According to r2SCAN meta-GGA, silicon-doped BAs (F-43m) with a dopant concentration of 5.7×10²⁰ atoms/cm³ (1.56% of the arsenic replaced) (periodic array of neutral dopants, at the undoped r2SCAN lattice, site symmetry -43m) (remark: not checked against measurements) has a mean nearest-neighbor distance of Si of 2.034 Å, a displacement of Si from the lattice site of 0.00 Å and a mean nearest-neighbor distance of the replaced atom in the undoped host of 2.072 Å.
At the HSE06 hybrid DFT level, a manganese substitutional on titanium (Mn_Ti) in anatase titanium(IV) oxide (charge -2, spin 5/2, about D2d symmetry, nucleus: Mn with 6 O at 2.05 to 2.19 Å, part of the defect and with the most spin) (remark: not checked against measurements) shows a quadrupole coupling eQVzz/h of ⁵⁵Mn of 17.4 MHz and a field-gradient asymmetry η of 0.00.
According to binary-encounter-Bethe (BEB) theory on Hartree-Fock orbitals with an ωB97M-V threshold, gaseous Zn(OH)(dmap) (name: (1-dimethylamino-2-propoxo)(hydroxo)zinc) (remark: this method missed its lab check) has a peak total electron-impact ionization cross section of 20.2 Å².
At the HSE06 hybrid DFT level, a Si vacancy near the SiO2/Si0.75Ge0.25(110) interface (Si0.75Ge0.25 strained to Si) (6.5 Å into the Si0.75Ge0.25 from interface 2, at a site bonded to 2 Ge + 2 Si) (remark: one site in one model; a nearby site is lower; a lower state of another sort isn't counted; this method missed its lab check) shows an effective correlation energy U (charge -1) of 0.34 eV.
According to r²SCAN on HSE06 geometries, a vanadium substitutional on germanium in rutile germanium(IV) oxide [P4_2/mnm] (charge -1, spin 1, about D2h symmetry, nucleus: Ge with 6 O at 1.85 to 1.93 Å, 3.42 Å from the atom with the most spin, mean of 4 alike) (remark: the isotropic part lacks core polarization) has an isotropic ⁷³Ge hyperfine coupling a of -4.77 MHz and an axial ⁷³Ge hyperfine coupling b (A∥ = a + 2b) of -0.12 MHz.
At the r²SCAN+rVV10 level, the band of the S-H stretch of hydrogen-bonded SH2 bonded to Zn (the higher in wavenumber of 2 such; one mode per cell) at the reacting site after the step S-H* + SiMe3(NMe2) → S-SiMe3* + HNMe2 on one-third dissociated H2S monolayer on zinc-blende ZnS(110) (one molecule per surface Zn, fragments SH and H) (1.2 nm² cell) (remark: not checked against measurements; the product may have lower forms) shows an infrared intensity (per cell, field normal to the surface) of 0.1 km/mol.
At the binary-encounter-Bethe (BEB) theory on G0W0 levels//ωB97X-D3(BJ) level, gaseous SbF2 (name: antimony difluoride) (remark: this method missed its lab check) shows a peak total electron-impact ionization cross section of 6.30 Å².
At the PW6B95-D3(BJ)//ωB97X-D3(BJ) level, the gas-phase protolysis Ti(CH3)2Cp2 + HI → Ti(CH3)2CpI + CpH (remark: the same calculation in ωB97M-V missed its lab check on activation energies) shows a transition-state enthalpy at 298 K (relative to the separated reactants, singlet path, step 2 of 2) of 106.2 kJ/mol.
At the ωB97M-V//PBE0-D3(BJ) level, the gas-phase reaction Sc(MeCp)3 + NH3 → Sc(MeCp)2(NH2) + MeCpH (remark: not checked against measurements) shows a reaction enthalpy at 298 K of 13.0 kJ/mol and a Gibbs energy of reaction at 298 K and 1 bar of -3 kJ/mol.
According to r²SCAN+rVV10, a Cl atom (bonded to Si) of intact adsorbed SiCl4 on F/AlN(0001) at θ = 0.75 F per surface Al (coverage 1.00 per nm²) (remark: the slab has an unscreened polarization field; at best metastable, as a reacted form is lower; a bond of the surface opens) has a bond length Cl-Si of 1.98 Å and a height above the adsorbate-free surface's top heavy atom of 2.8 Å.
According to r2SCAN meta-GGA, an O atom (bonded to 1 In and 3 Zn; 3.38 Å from the defect) at interstitial H (charge -1; as a hydroxyl; nearest metals Zn at 2.2 Å, Zn at 2.4 Å, Zn at 2.5 Å, Zn at 2.5 Å and Zn at 2.6 Å) in amorphous In-Zn oxide (In:Zn = 1:2) (remark: such values missed their lab check; a learned potential made the glass; it may ionize in a larger cell; metals trap two of the electrons, and in HSE06 such forms are almost never as stable as charge +1; includes a lasting rearrangement of the glass) has a quadrupole coupling C_Q of ¹⁷O of -2.67 MHz and a field-gradient asymmetry η of 0.20.
According to HSE06 ΔSCF on r²SCAN+rVV10 geometries, a C atom (in CH5OSi; bonded to 3 H and Si) of the adsorbed product of the step O-SiHMe(OEt)* + H2O → O-SiHMe(OH)* + EtOH (earlier: SiHMe(OEt)2 binds at O-H and loses OEt as EtOH) on non-crystalline SiO2 carrying 4.1 OH per nm² of surface (coverage 0.69 per nm²) (remark: not checked against measurements; one small patch, and a learned potential made the glass; the surface is metastable, as it has a lower form; the product may have lower forms) has a core-level C 1s binding-energy shift (relative to C bonded to 3 H and Si in gaseous SiHMe(OEt)2) of 0.12 eV.
According to r²SCAN+rVV10, a Si atom (in ClH2Si; bonded to 2 H and Cl, and to N of the surface) of reacted SiH2Cl2 (split into ClH2Si (on N) and Cl (on Si)) on clean β-Si3N4(10-10) slab (coverage 0.76 per nm²) (remark: other products may be lower) has a bond length Si-H of 1.47 Å, a bond length Si-Cl of 2.07 Å, a bond length Si-N (to the surface) of 1.74 Å and a height above the adsorbate-free surface's top heavy atom of 1.7 Å.
According to r2SCAN meta-GGA, the R3m phase of InGaZnO4 with lutetium impurities occupying 6.25% of the indium lattice sites (7.7×10²⁰ per cm³) (crystal with Ga and Zn in separate layers, periodic array of neutral dopants, at the undoped r2SCAN lattice, no spin-orbit coupling) (remark: not checked against measurements) has a band velocity relative to the undoped band's (corrected for the array's band folding, conduction band, at the level that one electron per dopant would reach) of 1, a spectral weight kept by the unfolded band (conduction band, at the level that one electron per dopant would reach) of 98 %, a share of the band on Lu (conduction band, at the level that one electron per dopant would reach) of 0.5 % and a share of the band on the replaced atom before doping (conduction band, at the level that one electron per dopant would reach) of 1.8 %.
According to r²SCAN with half a core hole, an O atom (neighbours Ga at 1.84 Å (which has 4 O), Ga at 1.86 Å (4 O), Zn at 2.02 Å (4 O)) in amorphous Ga-Zn oxide (Ga:Zn = 1:1) (defect-free, quenched sample 2, 1 eV broadening, energy scale calibrated to ZnO's measured peak) (remark: not checked against measurements; a learned potential made the glass) has a peak cross-section of the O K-edge absorption (1st of 3 peaks) of 1.27 Mb, a peak cross-section of the O K-edge absorption (2nd of 3 peaks) of 1.12 Mb and a peak cross-section of the O K-edge absorption (3rd of 3 peaks) of 0.42 Mb.
According to r2SCAN meta-GGA, an Li atom dissolved interstitially in amorphous TiSi (relaxed from the largest voids, mean over sites) (remark: not checked against measurements; a learned potential made the glass) has a solution energy (against bulk Li) of 0.49 eV.